First-principles data

Formula & Symmetry & Case & Functional & Remark & Result \\
\hline
Al3PAs2 & Cm & Mg substituting for Al (site 2 of 6), 1 in 18 & LDA & doubtful: it includes the strain energy of another functional's geometry & ΔE_sub 1.10 eV \\
Li9Al4 & C2/m & (001) surface, 10.3 Å film & PBEsol & - & surface formation energy 0.76 J m⁻² \\
CoFe2 & - & (010)-oriented film, parent-cubic {110} orientation, with a thickness of about 8 Å & r²SCAN & - & magnetization M 2.45 μB per atom \\
NiPdSi2(010) & Pmn21 & 16.1-Å-thick slab & r²SCAN & - & work function 4.86 eV \\
WNbS4 & - & neutral W antisite on the Nb site in a sheet, 36-atom supercell & r²SCAN & - & density of states within about 0.4 eV of the Fermi energy 0.351 states/eV per atom \\
Mo2Se3Te & Cm & sheet, 1 layer & LDA & doubtful & E_vac − E_CBM 3.69 eV \\
Mg2Cd2SeTe3 & C2 & Bi substituting for Cd, 1 in 8 & r²SCAN & - & a-axis lattice constant 14.33 Å; lattice parameter b 6.417 Å; c-axis length 6.411 Å; average bond length at the dopant site (4 nearest neighbors) 3.103 Å; volume change per atom 1.524 % \\
TaV2S6 & - & sheet & PBEsol & - & magnetization M 0.15 μB per atom \\